Crystal & System & Method & Remark & Bader charge of the attacked In [e] & Bader charge of the leaving O [e] & Bader charge of the molecule's attacking H [e] & Bader charge of the transferred H [e] \\
\hline
In$_{2}$O$_{3}$ in non-crystalline form & reaction In-O + H2 → In-H + H-O of one molecule with one In-O bond, at one 2.13 Å bond picked for a low transition state, with the attacked In bonded to 5 O, and the leaving O to 4 In at angles of 102°, 112° and 141° to the bond, at the transition state & r²SCAN+rVV10 & a learned potential made the glass; other bonds change too; reducing the cations instead may be far more favourable & 1.88 & -1.22 & -0.11 & 0.10 \\